First-principles data

At the MACE-MPA-0 (machine-learned potential) level, orthorhombic HfNbTi₂O₈ (Pmmm) shows a bulk modulus B of 203 GPa. According to PBE, orthorhombic SnAl₂ (Immm) (biaxial ε∥ = -1.6%, (010) plane) has a lattice parameter a of 3.027 Å, a b lattice parameter of 4.011 Å, a c-axis lattice parameter of 10.07 Å, a crystallographic density Dx of 4.689 g cm⁻³, a mean nearest-neighbor separation of 2.896 Å and a shortest Al–X distance (X in the first shell) of 2.831 Å. At the GW (G₀W₀@PBE) level, 1T-SnSe2 (P-3m1) (+5.4% shear strain between [1-100] and [0001]) shows a computed band-gap energy of 1.1 eV. As measured, unstrained SnSe2 (CdI2 type (C6), P-3m1) has a band gap of 1.0 eV (indirect). At the PBE level, orthorhombic YSc₂In₂N₅ (Immm) shows a Hill-averaged shear modulus GH of 108.8 GPa, a Young's modulus E in the Hill approximation of 269.1 GPa, a Poisson's ratio (Voigt–Reuss–Hill average) of 0.237, a polycrystalline longitudinal sound velocity of 7.129 km s⁻¹ and a vt (polycrystal) of 4.186 km s⁻¹. According to PET-OMat-S (machine-learned potential), tetragonal GeSi₅ (I4̄m2) has a lowest zone-center optical phonon frequency (negative if imaginary) of 118.8 cm^-1. According to PBEsol, monoclinic RuPdNi₂Si₄ (Pm) has a volume of 13 A^3/atom. At the LDA level, trigonal Zn₂STe (P3m1) shows a Hill-averaged shear modulus GH of 25.38 GPa, a Young's modulus E in the Hill approximation of 67.33 GPa, an elastic constant C11 of 98.92 GPa, an elastic constant C12 of 48.32 GPa and an elastic constant C13 of 40.81 GPa. At the r2SCAN level, orthorhombic FeCoNi₂ (Pmm2) (under uniaxial strain of +1% in the [001] direction, other dimensions fixed) shows a DOS within ~0.2 eV of EF of 0.902 states/eV per atom, an average vF of 2.955 10⁵ m/s, a spin polarisation near the Fermi level of -67.81 % and a maximum local spin moment of 2.975 μB. According to PBE, Ta10Ge3Si3 (Fmm2) (+2.4% uniaxial strain along [100], other dimensions held) has a mean nearest-neighbor separation of 2.634 Å, a shortest Ge–X distance (X in the first shell) of 2.508 Å and a d_max from Ge to its first coordination shell of 2.735 Å. According to rVV10, orthorhombic TiW₂NbSi₄ (Pmm2) has a DOS within ~0.2 eV of EF of 0.462 states/eV per atom. According to LDA, orthorhombic W₂CoPt (Pmm2) has a DOS within ~0.2 eV of EF of 0.558 states/eV per atom and an average vF of 4.544 10⁵ m/s. According to PBE, monoclinic ZrWMo₂N₄ (P2/m) (ε_biax = +2% in the (010) plane, all other strains zero) has a computed band-gap energy of 0.0 eV. At the PET-OMat-S (machine-learned potential) level, cubic Mg₄TeO₇ (F4̄3m) (biaxial ε∥ = -1.2%, (001) plane) shows an E(ε) − E(0) of 1.264 meV per atom and an average in-plane stress (tensile positive) of -1.410 GPa. At the rigid-ion Morse (force field) level, orthorhombic titanium orthosilicate (Cmmm) (remark: without LO-TO splitting) shows a highest optical phonon frequency at Γ of 953 cm^-1. According to PBE, cubic Ga₄Sb₃P (P4̄3m) (remark: doubtful) has a DOS within ~0.2 eV of EF of 0.033 states/eV per atom. According to LDA, orthorhombic CaPbNb₂O₆ (Amm2) (remark: doubtful: it includes the strain energy of another functional's geometry) has an energy per atom referenced to the P4mm structure of -22.74 meV per atom.